DFT results

compound & symmetry & case & method & remark & result \\
\hline
initially bare Cu(110), after adsorbing 1.4 I per nm² & - & 0.72 nm² cell & rev-vdW-DF2//r²SCAN+rVV10 & r2SCAN+rVV10 missed its lab check on level shifts & work function (WF) 4.62 eV; work function change upon surface modification -0.10 eV \\
cobalt disilicide & Fm-3m & suspended (111)-oriented film, 2.97 nm in thickness,, 29-layer slab, Si-terminated on both sides, outermost Si–Si interlayer spacing 1.53 Å before relaxation & PBEsol on rescaled r²SCAN geometries & this method missed its lab check on elements' work functions & WF 5.59 eV \\
O adsorbed on clean W(110), coverage 21.2 nm⁻² & - & cell area 0.85 nm² & r²SCAN+rVV10 & a rebuilt layer, which a real surface needn't reach; this coverage is unstable against its neighbours, or a lower structure was missed; this method missed its lab check on level shifts & work function (WF) 6.16 eV; work function change upon surface modification 1.22 eV \\
an adlayer of atomic O on Ru(10-15) & - & 1.35 nm² cell & rev-vdW-DF2 & the surface itself rearranges & work function Φ at 21.4 nm⁻² 6.76 eV; average Bader charge per adsorbate at a coverage of 21.4 nm⁻² -0.75 e \\
W on Ag(100) in pseudomorphic registry & - & 2 atomic layers thick & r²SCAN+rVV10 & - & work function (WF) 4.71 eV; shortest distance between the first layer and substrate Ag atoms 2.92 angstrom; Bader atomic charge averaged over the first layer 0.27 e; abs(ms) per atom in the topmost layer, Hirshfeld partitioning 0.00 Bohr magnetons; first moment of the top layer's d-projected DOS relative to EF -0.02 eV \\
TiSi2 & Fddd & free-standing 0.41 nm thick (010) film, with a the shortest axis and c the longest, 6 atomic layers, both faces Si-terminated and cut 0.72 Å above the next Ti layer & RPBE on rescaled r²SCAN geometries & this method missed its lab check on elements' work functions; partly reconstructed from the ideal cut & WF 4.26 eV \\
copper dialuminide & I4/mcm & freestanding NW (wire axis ∥ [001], D = 0.65 nm), 11-atom Al7Cu4 repeat unit & RPBE on rescaled r²SCAN geometries & this method missed its lab check on elements' work functions; partly reconstructed from the ideal cut & WF 3.95 eV \\
pristine TiN(100) & - & inhibitor layer of aniline (bound by aniline → C6H6N* + ½ H2), inhibitor coverage 0.6 nm⁻² (molecules), 1.78 nm² cell & r²SCAN+rVV10 & its electronic state is in doubt & surface work function 3.08 eV \\